Calculations on Zr on Ta's site in amorphous Ta50Si20N30 (mean over sites) with r2SCAN meta-GGA (remark: not checked against measurements; a learned potential made the glass) yield a substitution energy relative to bulk Zr and bulk Ta of -0.84 eV. Calculations on F_i point defect near the interface of a-Al$_2$O$_3$ on a-InGaZn$_4$O$_7$ (0.9 Å into the amorphous Al2O3 from interface 1, bonded to 1 Al + 1 Ga + 1 Zn at charge -1, Fermi level at the VBM of amorphous InGaZn4O7, against F2 molecules) with HISS (remark: one site in one model; not converged with the cell's size; not checked against measurements) yield an E$_f$ (q = -1) of -0.09 eV. With r2SCAN+rVV10 on r2SCAN geometries, we obtain for cleavage on the (100) plane of BaZrO3 in Pm-3m (cubic perovskite structure, cut between atomic planes 2.10 Å apart, with Zr and O outermost on one side and Ba and O on the other) (remark: not checked against measurements; may depend on the slab's thickness) a work of cleavage into two relaxed (1×1) surfaces of 2.70 J/m^2 and an unrelaxed cleavage energy (total for both faces) of 2.94 J/m^2. With HSE06-D3(BJ)//r2SCAN+rVV10 with a CCSD(T) cluster correction, we obtain for the etch step (*Si)2(*SiBr)SiBr + MeOH(g) → (*Si)2(*SiBr)Si(OCH3) + HBr(g) (MeOH replacing Br) on Si(100)-2×1 with the dangling bond of every dimer atom saturated by one Br (1.18 nm² slab model) (remark: not checked against measurements) an energy change on adsorption of the intact reactant (negative if bound) of -0.21 eV, a relative energy of the separated products (separated reactants = 0) of 0.13 eV, a reaction energy before product desorption (relative to isolated reactants) of -0.10 eV and an energy required to desorb the volatile reaction product of 0.23 eV. Calculations on a nearest-neighbor $\mathrm{Vac_{In}}$–$\mathrm{Zr_{In}}$ pair in cubic indium sesquioxide (charge -1, spin 1/2, on the In site with 6 O at a mean 2.18 Å and the In site with 6 O at a mean 2.19 Å, about C1 symmetry, nucleus: O with 4 In at 2.16 to 2.22 Å, 2.66 Å from the atom with the most spin) with DD-PBE0 on HSE06 geometries (remark: this charge is never the stable one; the sign means little, as η is near 1) yield an eQV_zz/h at the ¹⁷O nucleus of -1.36 MHz. Calculations on the reaction Se-Se + HCl → Se-Cl + H-Se of one molecule with one Se-Se bond in vitreous GeSe$_2$ (at one 2.34 Å bond picked for a low transition state and for a low product, with the attacked Se bonded to 1 Se and 1 Ge, and the leaving Se to 1 Se and 1 Ge at an angle of 101° to the bond) with r2SCAN on r2SCAN+rVV10 geometries (remark: not checked against measurements; a learned potential made the glass; counted from a lower form of the glass) yield a relative energy ΔE of the reactant complex (free gas + empty glass = 0) of -0.18 eV. With DFT (PBEsol), we obtain for the band of the C-C stretch of CH bonded to two C and Hf (the lower in wavenumber of 2 such; 2 modes per cell) at the reacting site after the step O-H* + HfCp2Me2 → O-Hf(C5H5)2Me* + CH4 on α-cristobalite SiO2(101) with 4.9 single silanols per nm² (1.6 nm² cell) (remark: the product may have lower forms) a mean bond distance of the stretching bonds of 1.418 Å. With r2SCAN meta-GGA, we obtain for the complex of two silicon atoms replacing two ruthenium atoms in ruthenium metal in No. 194 (96 atoms in the defect-free supercell) (remark: this method missed its lab check on indium's pairs in Cu and Ag; the interaction reaches far, so further shells and periodic images may matter) an E$_b$ of the most stable configuration found (E$_b$ > 0 for attraction) of 0.089 eV. Calculations on Cl_O-doped α-Ga$_2$O$_3$ (R-3c) at 4.17% O-site occupancy (2.6×10^21 cm^-3) (periodic neutral impurities, r2SCAN lattice of the undoped host, spin-orbit coupling neglected) with r2SCAN meta-GGA (remark: the same calculation in HSE06 missed its lab check) yield a calculated band gap change of the undoped host at the same electron concentration in a jellium background of -0.038 eV, a conductivity effective mass of the undoped host with an equal electron concentration in jellium of 0.536 m_0 and a Drude plasma frequency of the pristine host with the same electron concentration and a uniform compensating background of 2.58 eV. With r2SCAN meta-GGA, we obtain for Ni-site Ag in amorphous Ni$_{55}$W$_{45}$ (unweighted average over sites) (remark: not checked against measurements; a learned potential made the glass) a substitution energy relative to bulk Ag and bulk Ni of 1.86 eV. With r2SCAN+rVV10//rev-vdW-DF2, we obtain for the reaction Ru(CH3)Cl3* → RuCl3* + CH3* on Al/Ru-terminated RuAl(110) (remark: this method puts whole depositions too far uphill; the slab's lower magnetic state isn't used) a Δ$_r$E for separately adsorbed species of 0.41 eV. With RPBE on rescaled rev-vdW-DF2 geometries, we obtain for substitutional Rh at a lattice site 0.7 Å below the stepped Ir(211) surface (remark: the same calculation in rev-vdW-DF2 missed its lab check on pure metals) a Rh_Ir defect formation energy with chemical potentials from solid Rh and solid Ir of -0.09 eV and an energy of the impurity at this site relative to the same kind of site 4.6 Å deep (negative means more stable here) of -0.02 eV.